amorphous HfOF2, reaction Hf* + 4 F* + 2 HCl(g) → Hf vacancy + HfF2Cl2(g) + 2 HF(g) at a top Hf atom (originally bonded to 6 F), 1.39 nm² cell
functional: r2SCAN+rVV10
remark: this method missed its lab check on which materials etch; one site of one small amorphous model
energy of the overall reaction per atom removed: 3.32 eV